Calculated properties

Q: What does binary-encounter-Bethe (BEB) theory on Hartree-Fock orbitals with an ωB97M-V threshold give for gaseous MoCp2Cl (name: chlorobis(cyclopentadienyl)molybdenum) (remark: not checked against measurements; its ionization threshold is unsure)?
A: The total electron impact ionisation cross-section at 8 eV is 0.282 Å².

Q: What does PBEsol on HSE06 geometries give for the (Al_Hf–Sc_Hf) defect complex in ordered Hf0.5Zr0.5O2 (Pc, #7) (polar orthorhombic phase, Hf and Zr in alternate (001) planes, charge -1, spin 1/2, about C1 symmetry, nucleus: Hf with 7 O at 2.03 to 2.31 Å, 4.81 Å from the atom with the most spin) (remark: this charge is never the stable one; the isotropic part lacks core polarization)?
A: The isotropic component of the ¹⁷⁷Hf hyperfine tensor is 3.23 MHz and the dipolar ¹⁷⁷Hf hyperfine coupling constant T (A∥ = a_iso + 2T) is 0.75 MHz.

Q: What does LAK on r2SCAN geometries give for an In atom (with a share of the trapped electrons; neighbours O at 2.10, 2.12, 2.21 and 2.25 Å; H at 2.35 Å; nearest metal In at 2.99 Å; 1.93 Å from the defect) at an O vacancy with one H 2.5 Å away (charge -1; as H on metal; the missing O was bonded to 4 In; the metals nearest to the vacant site are In at 1.9 Å, In at 2.0 Å, In at 2.0 Å, In at 2.4 Å and In at 3.7 Å) in a-InGaZnO (In:Ga:Zn = 4:1:1) (remark: such values missed their lab check, which had only other elements; a learned potential made the glass; the structure isn't a minimum in HSE06; it may ionize in a larger cell; metals trap two of the electrons, and in HSE06 such forms are almost never as stable as charge +1; includes a lasting rearrangement of the glass)?
A: The ¹¹⁵In quadrupole coupling C_Q (eQV_zz/h) is -204 MHz and the EFG asymmetry parameter η is 0.44.

Task: estimate the RPBE on rescaled r2SCAN geometries result for a suspended (100)-oriented film, 0.7 nm in thickness, of Ru2Si (Pnma, #62) (16 atomic layers thick, Ru surface and Si subsurface layers on each side, 0.18 Å apart before relaxation) (remark: functionals differ widely on its moments).
Answer: density of states at the Fermi level 1.08 states/(eV atom)

Task: estimate the PBEsol ΔSCF on r2SCAN+rVV10 geometries result for a C atom (in C14H18Ru; bonded to 3 H and C; one of 2 alike) of reacted Ru(EtCp)2 (rearranged) on bare Ru(0001) (coverage 0.99 per nm²) (remark: not checked against measurements; other products may be lower; the hole is probably overscreened in this small cell; a charge-transfer final state, so the main line may lie higher).
Answer: core-level C 1s binding-energy shift (relative to C bonded to 3 H and C in gaseous Ru(EtCp)2, after adding the adsorbate-free surface's work function) 0.25 eV

Q: What does PW6B95-D3(BJ)//ωB97X-D3(BJ) give for the encounter complex in the gas-phase protolytic reaction of Ga(CH3)(NH2)2 with NH3 yielding Ga(NH2)3 and CH4 (singlet state) (remark: not checked against measurements)?
A: The 298 K enthalpy referenced to the isolated reactants is -51.7 kJ/mol.

Q: What does ωB97X-D3(BJ) give for the gas-phase protolysis MoHCp(CO)3 + HCl → MoCpCl(CO)3 + H2?
A: The d(Mo-H) for the reacting bond of reactant 1 is 1.70 Å, the Mo-H Mayer BO (reacting bond, reactant 1) is 0.72, the Hirshfeld charge q_Mo in reactant 1 is 0.30 e, the reacting H-Cl bond distance in reactant 2 is 1.28 Å and the BO_Mayer(H–Cl) of the reacting bond in reactant 2 is 0.99.

Q: What does HSE give for near-interface N_O in an a-HfO2/a-InGa3Zn2O8 stack (site in the amorphous InGa3Zn2O8 film, 0.6 Å off interface 1, bonds to 1 gallium, 1 hafnium and 1 zinc) (remark: one site in one model)?
A: The spin-only total magnetic moment of the supercell, charge state +2 is 1 μ_B, the nearest-neighbour distance of the N atom (N–O), q = +2 is 1.319 Å, the IAO atomic charge of N for the defect in charge state +2 is -0.45 e and the largest Hirshfeld atomic magnetic moment, on N, in charge state +2 is 0.60 μ_B.